Calculated properties

We ran DD-PBE0 on HSE06 geometries on Ti at the Zr position neighboring Si at the Zr position (Ti$_{Zr}$–Si$_{Zr}$) in monoclinic ZrO$_{2}$ in P2$_{1}$/c (charge -1, spin 1/2, about C1 symmetry, nucleus: O with 1 Ti at 2.12 Å and 3 Zr at 2.14 to 2.26 Å, 2.12 Å from the atom with the most spin) and found that its ¹⁷O A$_{iso}$ is 2.61 MHz, its axial component of the ¹⁷O hyperfine tensor, (A∥ − A$_{iso}$)/2 is -2.23 MHz, its C$_{Q}$(¹⁷O) is -0.82 MHz and its spin density integrated over the atom's Voronoi cell is 0.016 electrons.
We ran HSE on Y at the Al position neighboring C at the O position (Y$_{Al}$–C$_{O}$) in alpha-Al$_{2}$O$_{3}$ (charge +1, spin 1/2, about C1 symmetry, nucleus: O with 3 Al at 1.83 to 2.12 Å and 1 Y at 2.22 Å, 2.57 Å from the atom with the most spin) (remark: a lower, rearranged state exists) and found that its ¹⁷O A$_{iso}$ is -16.1 MHz, its axial component of the ¹⁷O hyperfine tensor, (A∥ − A$_{iso}$)/2 is -7.12 MHz, its C$_{Q}$(¹⁷O) is 2.78 MHz, its EFG asymmetry parameter η is 0.30, its spin density integrated over the atom's Voronoi cell is 0.045 electrons and its s-orbital spin population in the atom's PAW sphere is 0.002 electrons.
When Mg at the Ga position neighboring Be at the Ga position (Mg$_{Ga}$–Be$_{Ga}$) in monoclinic Ga$_{2}$O$_{3}$ (charge -1, spin 1/2, on the Ga site with 4 O at a mean 1.84 Å and the Ga site with 6 O at a mean 2.00 Å, about C1 symmetry, nucleus: O with 3 Ga at 1.86 to 1.96 Å, 2.61 Å from the atom with the most spin) is calculated with PBEsol on HSE06 geometries, the ¹⁷O A$_{iso}$ is -14.0 MHz, the axial component of the ¹⁷O hyperfine tensor, (A∥ − A$_{iso}$)/2 is -21.3 MHz, the C$_{Q}$(¹⁷O) is 3.59 MHz and the spin density integrated over the atom's Voronoi cell is 0.132 electrons.
When Co on Hf's site in HfZrO4 in Pc (polar orthorhombic phase, Hf and Zr in alternate (001) planes, charge -2, spin 3/2, about C1 symmetry, nucleus: O with 2 Zr at 2.08 to 2.20 Å, 1 Hf at 2.16 Å and 1 Co at 2.28 Å, 2.28 Å from the atom with the most spin) is calculated with DD-PBE0 on HSE06 geometries, the ¹⁷O A$_{iso}$ is -8.16 MHz, the axial component of the ¹⁷O hyperfine tensor, (A∥ − A$_{iso}$)/2 is -2.24 MHz, the C$_{Q}$(¹⁷O) is -1.57 MHz and the spin density integrated over the atom's Voronoi cell is 0.029 electrons.
When Al on Si's site next to Sn on Si's site in alpha-quartz SiO2 in P3221 (charge 0, spin 1/2, about C1 symmetry, nucleus: O with 1 Si at 1.61 Å and 1 Al at 1.71 Å, 2.52 Å from the atom with the most spin) is calculated with HSE (remark: HSE06, which gave the structure, may spread the hole too far), the ¹⁷O A$_{iso}$ is -24.3 MHz, the axial component of the ¹⁷O hyperfine tensor, (A∥ − A$_{iso}$)/2 is -30.1 MHz, the C$_{Q}$(¹⁷O) is 3.18 MHz, the EFG asymmetry parameter η is 0.79, the spin density integrated over the atom's Voronoi cell is 0.178 electrons and the s-orbital spin population in the atom's PAW sphere is 0.004 electrons.
When Hf on La's site next to Hf on La's site in hexagonal La2O3 in P-3m1 (charge -1, spin 1/2, about C1 symmetry, nucleus: O with 4 La at 2.32 to 2.39 Å, 4.5 Å from the atom with the most spin) is calculated with PBEsol on HSE06 geometries (remark: this charge is never the stable one; the cell is far too small for this state), the ¹⁷O A$_{iso}$ is -0.43 MHz, the axial component of the ¹⁷O hyperfine tensor, (A∥ − A$_{iso}$)/2 is -2.72 MHz, the C$_{Q}$(¹⁷O) is 0.68 MHz and the spin density integrated over the atom's Voronoi cell is 0.058 electrons.
When Si on Hf's site next to Ti on Hf's site in HfSiO4 in I41/amd (charge -1, spin 1/2, about Cs symmetry, nucleus: O with 1 Si at 1.63 Å, 1 Ti at 1.97 Å and 1 Hf at 2.17 Å, 1.97 Å from the atom with the most spin) is calculated with PBEsol on HSE06 geometries, the ¹⁷O A$_{iso}$ is 7.41 MHz, the axial component of the ¹⁷O hyperfine tensor, (A∥ − A$_{iso}$)/2 is -2.07 MHz, the C$_{Q}$(¹⁷O) is -2.35 MHz and the spin density integrated over the atom's Voronoi cell is 0.020 electrons.
When the O self-interstitial neighboring W at the Hf position (O$_{i}$–W$_{Hf}$) in monoclinic HfO$_{2}$ in P2$_{1}$/c (charge -1, spin 1/2, about C1 symmetry, nucleus: O with 1 W at 2.05 Å, 2 Hf at 2.06 to 2.09 Å and 1 O at 2.33 Å, 2.05 Å from the atom with the most spin) is calculated with PBEsol on HSE06 geometries, the ¹⁷O A$_{iso}$ is -0.74 MHz, the axial component of the ¹⁷O hyperfine tensor, (A∥ − A$_{iso}$)/2 is -3.35 MHz and the spin density integrated over the atom's Voronoi cell is 0.022 electrons.